| formula | symmetry | system | functional | energy of formation [eV] |
|---|---|---|---|---|
| Ba2TiSnO6 | Fm-3m | neutral Sn vacancy, 40-atom cell, from the pure elements | LDA | 10.95 |